With HSEsol, we obtain for ZnS (space group P3m1, #156) a calculated smallest direct gap of 3.253 eV. Experimentally, ZnS (cubic, F-43m) has a band gap of 3.8 eV (single crystal).

Calculations on KB3S5 (space group P1) with evGW0@r2SCAN yield a calculated smallest direct gap of 4.676 eV.

Calculations on Ca2AuAs (space group Fm-3m) with B3LYP yield a calculated smallest direct gap of 0.967 eV.

Calculations on InSbS4 (space group P2/m) (-1% uniaxial strain along [010]) with HSE06+D3 yield a calculated smallest direct gap of 1.627 eV, an energy relative to the unstrained cell of 0.907 meV/atom and a uniaxial stress, positive in tension of -1.184 GPa.

With r2SCAN, we obtain for tetragonal double perovskite Sr2CdWO6 (space group I4/m, #87) (P = 6 GPa) a calculated smallest direct gap of 3.549 eV.

Calculations on In2Ga4AlP7 (space group Imm2, #44) with HSE06 yield a calculated smallest direct gap of 2.091 eV.

Calculations on ZnGeN2 (space group R-3m, #166) with DD-r2SCANH yield a calculated smallest direct gap of 2.379 eV. Experimentally, ZnGeN2 (orthorhombic, Pna21) has a band gap of 3.3 eV (direct).

Calculations on MgZnSeTe (space group R3m, #160) (+0.8% equibiaxial strain in (0001)) with GLLB-SC yield a calculated smallest direct gap of 2.767 eV.

With DD-r2SCANH, we obtain for BeZnS2 (space group P-4m2, #115) (uniaxially strained by -1.5% along [001]) a calculated smallest direct gap of 4.647 eV.

With M05-2X, we obtain for Al2C3N6 (space group R-3c, #167) a calculated smallest direct gap of 7.078 eV.

With rev-vdW-DF2, we obtain for 1T-HfS2 (uniaxially strained by +1% along [1-100]) a calculated smallest direct gap of 1.781 eV.

Calculations on In3AlSb4 (space group R3m) with r2SCAN yield a calculated smallest direct gap of 0.402 eV.